r2SCAN+rVV10 predicts that monoclinic NaCa2AcS4 [P2/m] has a computed E_g^dir of 2.15 eV and a computed E_g (with SOC) of 2.15 eV.